Computed values

We ran r2SCAN+rVV10 on rev-vdW-DF2 geometries on an ordered monolayer of the carboxylic acid C3H6O2 (R-COOH → RCOO* + H*, R = ethyl, H* on a surface anion) on bare w-ZnO(101̄0) (4.47 molecules/nm², 3 per cell) (remark: this kind of calculation missed its lab check; such changes were mostly too negative) and found that its coating-induced vacuum level shift without band bending is -0.45 eV. We ran rev-vdW-DF2 on an ordered monolayer of the alcohol C10H5F17O (R-OH → RO* + H*, R = 1H,1H,2H,2H-perfluorodecyl, H* on a surface anion) on α-Al₂O₃ (surface orientation (11̄02), no adsorbates) (3.08 molecules/nm², 3 per cell) (remark: this kind of calculation missed its lab check; such changes were mostly too negative) and found that its coating-induced vacuum level shift without band bending is 0.24 eV. When an ordered monolayer of the phosphonic acid C18H39O3P (R-PO(OH)2 → RPO3* + H2, R = octadecyl) on pristine (111) facet of Ir (4.49 molecules/nm², 2 per cell) is calculated with rev-vdW-DF2 (remark: this kind of calculation missed its lab check; such changes were mostly too negative), the overlayer-induced change in work function ΔW is -1.83 eV. We ran rev-vdW-DF2 on an ordered monolayer of the alcohol C4H10O (R-OH → RO* + ½ H2, R = butyl) on bare Cu(100) (4.51 molecules per nm², 2 per cell) (remark: this kind of calculation missed its lab check; such changes were mostly too negative) and found that its overlayer-induced change in work function ΔW is -1.17 eV. When an ordered monolayer of the phosphonic acid C18H39O3P (R-PO(OH)2 → RPO3* + H2, R = octadecyl) on pristine (111) facet of Pt (5 molecules/nm², 1 per cell) is calculated with optB88-vdW on rev-vdW-DF2 geometries (remark: this kind of calculation missed its lab check; such changes were mostly too negative; noisy by about 0.05 eV), the overlayer-induced change in work function ΔW is -1.68 eV. When an ordered monolayer of the phosphonic acid C8H19O3P (R-PO(OH)2 → RPO3* + H2, R = octyl) on pristine (110) facet of Ta (5.21 molecules/nm², 2 per cell) is calculated with BEEF-vdW on rev-vdW-DF2 geometries (remark: this kind of calculation missed its lab check; such changes were mostly too negative), the overlayer-induced change in work function ΔW is -2.88 eV. When an ordered monolayer of the phosphonic acid C6H7O3P (R-PO(OH)2 → RPO3H* + ½ H2, R = phenyl) on bare CoSi2(111), ending in a Si-Co-Si trilayer (3.28 molecules/nm², 2 per cell) is calculated with optB88-vdW on rev-vdW-DF2 geometries (remark: this kind of calculation missed its lab check; such changes were mostly too negative; noisy by about 0.05 eV; a proton has passed between the heads, so the equation gives their average form), the overlayer-induced change in work function ΔW is -1.55 eV. When an ordered monolayer of C6H6O (R-OH → RO* + ½ H2, R = phenyl) on clean NiAl(110) (4.33 molecules/nm², 2 per cell) is calculated with optB88-vdW on rev-vdW-DF2 geometries (remark: this kind of calculation missed its lab check; such changes were mostly too negative; noisy by about 0.05 eV), the overlayer-induced change in work function ΔW is -1.35 eV. We ran rev-vdW-DF2 on an ordered monolayer of the phosphonic acid C10H6F17O3P (R-PO(OH)2 → RPO3H* + H*, R = 1H,1H,2H,2H-perfluorodecyl, H* on a surface anion) on rutile GeO₂, clean (110) surface (2.8 molecules/nm², 1 per cell) (remark: this kind of calculation missed its lab check; sensitive to the slab's thickness; such changes were mostly too negative) and found that its coating-induced vacuum level shift without band bending is -0.93 eV. When an ordered monolayer of the alkyne C14H26 (R-C≡CH → RCC* + ½ H2, R = dodecyl) on bare RuAl(110) (5.32 molecules per nm², 2 per cell) is calculated with r2SCAN+rVV10 on rev-vdW-DF2 geometries (remark: this kind of calculation missed its lab check; r2SCAN+rVV10's magnetism here may be an artefact; such changes were mostly too negative), the overlayer-induced change in work function ΔW is -1.30 eV. We ran r2SCAN+rVV10 on rev-vdW-DF2 geometries on an ordered monolayer of the carboxylic acid C19H38O2 (R-COOH → RCOO* + ½ H2, R = octadecyl) on pristine (111) facet of Pd (5.09 molecules/nm², 1 per cell) (remark: this kind of calculation missed its lab check; r2SCAN+rVV10's magnetism here may be an artefact; such changes were mostly too negative) and found that its overlayer-induced change in work function ΔW is -1.30 eV. When an ordered monolayer of the sulfonic acid C10H5F17O3S (R-SO3H → RSO3* + ½ H2, R = 1H,1H,2H,2H-perfluorodecyl) on pristine (111) facet of Au (2.75 molecules/nm², 1 per cell) is calculated with r2SCAN+rVV10 on rev-vdW-DF2 geometries (remark: this kind of calculation missed its lab check; such changes were mostly too negative; without the herringbone reconstruction), the overlayer-induced change in work function ΔW is 0.78 eV. When an ordered monolayer of the alcohol C10H5F17O (R-OH → RO* + ½ H2, R = 1H,1H,2H,2H-perfluorodecyl) on bare Ru(0001) (2.65 molecules per nm², 1 per cell) is calculated with BEEF-vdW on rev-vdW-DF2 geometries (remark: this kind of calculation missed its lab check; such changes were mostly too negative), the overlayer-induced change in work function ΔW is -0.59 eV. We ran optB88-vdW on rev-vdW-DF2 geometries on an ordered monolayer of the phosphonic acid C18H39O3P (R-PO(OH)2 → RPO3H* + H*, R = octadecyl, H* on a surface anion) on bare Ga₂O₃(010) in its β phase (2.91 molecules/nm², 2 per cell) (remark: this kind of calculation missed its lab check; such changes were mostly too negative; protons moved, so the layer isn't quite the equation's product; includes a rearrangement of the surface) and found that its coating-induced vacuum level shift without band bending is -1.07 eV. When an ordered monolayer of the sulfonic acid C12H26O3S (R-SO3H → RSO3* + H*, R = dodecyl, H* on a surface anion) on bare hexagonal La2O3(0001) (4.99 molecules per nm², 2 per cell) is calculated with optB88-vdW on rev-vdW-DF2 geometries (remark: this kind of calculation missed its lab check; such changes were mostly too negative; includes a rearrangement of the surface), the coating-induced vacuum level shift without band bending is -1.28 eV. When an ordered monolayer of the thiol C11H25NS (R-SH → RS* + ½ H2, R = 11-aminoundecyl) on pristine (111) facet of Ag (3.97 molecules/nm², 2 per cell) is calculated with r2SCAN+rVV10 on rev-vdW-DF2 geometries (remark: this kind of calculation missed its lab check; without the metal adatoms that real thiolates bind; such changes were mostly too negative), the overlayer-induced change in work function ΔW is -0.63 eV. We ran optB88-vdW on rev-vdW-DF2 geometries on an ordered monolayer of the carboxylic acid C12H25NO2 (R-COOH → RCOO* + H*, R = 11-aminoundecyl, H* on a surface anion) on clean monoclinic WO₃(001) (1.84 molecules/nm², 1 per cell) (remark: this kind of calculation missed its lab check; such changes were mostly too negative; protons moved, so the layer isn't quite the equation's product) and found that its coating-induced vacuum level shift without band bending is -0.92 eV. We ran optB88-vdW on rev-vdW-DF2 geometries on an ordered monolayer of the carboxylic acid C19H38O2 (R-COOH → RCOO* + H*, R = octadecyl, H* on a surface anion) on rutile SnO₂, clean (110) surface (3.11 molecules/nm², 2 per cell) (remark: this kind of calculation missed its lab check; sensitive to the slab's thickness; such changes were mostly too negative) and found that its coating-induced vacuum level shift without band bending is -1.73 eV. When an ordered monolayer of the aminosilane C16H37NSi (O-H* + R-SiMe2(NMe2) → O-SiMe2R* + HNMe2, R = dodecyl) on 4H-SiC(0001) surface with 1 ML OH (one per outermost Si atom) (3.05 molecules/nm², 1 per cell) is calculated with r2SCAN+rVV10 on rev-vdW-DF2 geometries (remark: this kind of calculation missed its lab check; on the hexagonally stacked one of this polytype's two terraces; such changes were mostly too negative; the uncoated slab has two close forms, which differ in work function; the reference surface relaxed to a lower form), the coating-induced vacuum level shift without band bending is -0.40 eV. When an ordered monolayer of the phosphonic acid C8H19O3P (R-PO(OH)2 → RPO3* + H2, R = octyl) on pristine (111) facet of Al (4.15 molecules/nm², 2 per cell) is calculated with optB88-vdW on rev-vdW-DF2 geometries (remark: this kind of calculation missed its lab check; such changes were mostly too negative; noisy by about 0.05 eV; a thicker slab binds a little more weakly), the overlayer-induced change in work function ΔW is -1.05 eV. When an ordered monolayer of the carboxylic acid C7H6O2 (R-COOH → RCOO* + ½ H2, R = phenyl) on clean TiC(100) (4.29 molecules/nm², 2 per cell) is calculated with BEEF-vdW on rev-vdW-DF2 geometries (remark: this kind of calculation missed its lab check; such changes were mostly too negative), the overlayer-induced change in work function ΔW is -0.65 eV. We ran rev-vdW-DF2 on an ordered monolayer of the phosphonic acid C4H11O3P (R-PO(OH)2 → RPO3H* + H*, R = butyl, H* on a surface anion) on bare GaN(10-10) (2.43 molecules per nm², 2 per cell) (remark: this kind of calculation missed its lab check; such changes were mostly too negative; protons moved, so the layer isn't quite the equation's product) and found that its coating-induced vacuum level shift without band bending is 0.50 eV. We ran r2SCAN+rVV10 on rev-vdW-DF2 geometries on an ordered monolayer of the sulfonic acid C6H6O3S (R-SO3H → RSO3* + H*, R = phenyl, H* on a surface anion) on clean monoclinic ZrO₂(1̄11) (2.25 molecules/nm², 1 per cell) (remark: this kind of calculation missed its lab check; such changes were mostly too negative) and found that its coating-induced vacuum level shift without band bending is -0.09 eV. We ran rev-vdW-DF2 on an ordered monolayer of the amine C4H11N (R-NH2 → RNH2*, R = butyl) on uncoated θ-TaN(0001) whose outermost layer is Ta (3.84 molecules/nm², 2 per cell) (remark: this kind of calculation missed its lab check; such changes were mostly too negative) and found that its overlayer-induced change in work function ΔW is -2.59 eV. When an ordered monolayer of the phosphonic acid C11H25O3P (R-PO(OH)2 → RPO3H* + H*, R = undecyl, H* on a surface anion) on clean AlN(101̄0) (4.32 molecules/nm², 2 per cell) is calculated with optB88-vdW on rev-vdW-DF2 geometries (remark: this kind of calculation missed its lab check; such changes were mostly too negative; protons moved, so the layer isn't quite the equation's product; the molecules pull a cation off the surface, and may etch it), the coating-induced vacuum level shift without band bending is -0.70 eV. We ran r2SCAN+rVV10 on rev-vdW-DF2 geometries on an ordered monolayer of the phosphonic acid C8H19O3P (R-PO(OH)2 → RPO3* + H2, R = octyl) on pristine (111) facet of Ni (3.21 molecules/nm², 1 per cell) (remark: this kind of calculation missed its lab check; such changes were mostly too negative) and found that its overlayer-induced change in work function ΔW is -0.81 eV. We ran rev-vdW-DF2 on an ordered monolayer of the phosphonic acid C18H39O3P (R-PO(OH)2 → RPO3H* + ½ H2, R = octadecyl) on bare ZrN(100) (4.77 molecules per nm², 1 per cell) (remark: this kind of calculation missed its lab check; such changes were mostly too negative) and found that its overlayer-induced change in work function ΔW is 0.16 eV. When an ordered monolayer of the phosphonic acid C6H7O3P (R-PO(OH)2 → RPO3H* + H*, R = phenyl, H* on a surface anion) on clean RuO₂(110) (3.4 molecules/nm², 2 per cell) is calculated with rev-vdW-DF2 (remark: this kind of calculation missed its lab check; r2SCAN+rVV10's magnetism here may be an artefact; such changes were mostly too negative; without spin, though the layer may be magnetic), the overlayer-induced change in work function ΔW is -0.74 eV. When an ordered monolayer of the carboxylic acid C12H25NO2 (R-COOH → RCOO* + ½ H2, R = 11-aminoundecyl) on pristine (110) facet of W (4.72 molecules/nm², 1 per cell) is calculated with BEEF-vdW on rev-vdW-DF2 geometries (remark: this kind of calculation missed its lab check; such changes were mostly too negative; a carboxylate has bent over, and binds through its carbon too), the overlayer-induced change in work function ΔW is -1.82 eV. We ran BEEF-vdW on rev-vdW-DF2 geometries on an ordered monolayer of C6H6O (R-OH → RO* + H*, R = phenyl, H* on a surface anion) on bare tetragonal SrTiO3(001), SrO-ended (2.2 molecules/nm², 2 per cell) (remark: this kind of calculation missed its lab check; such changes were mostly too negative) and found that its coating-induced vacuum level shift without band bending is 1.76 eV. We ran optB88-vdW on rev-vdW-DF2 geometries on an ordered monolayer of the alcohol C12H26O (R-OH → RO* + ½ H2, R = dodecyl) on bare Co(0001) (5.44 molecules per nm², 2 per cell) (remark: this kind of calculation missed its lab check; such changes were mostly too negative; noisy by about 0.05 eV) and found that its overlayer-induced change in work function ΔW is -2.05 eV. We ran BEEF-vdW on rev-vdW-DF2 geometries on an ordered monolayer of the thiol C10H5F17S (R-SH → RS* + ½ H2, R = 1H,1H,2H,2H-perfluorodecyl) on pristine (111) facet of Rh (3.22 molecules/nm², 2 per cell) (remark: this kind of calculation missed its lab check; such changes were mostly too negative) and found that its overlayer-induced change in work function ΔW is 0.06 eV.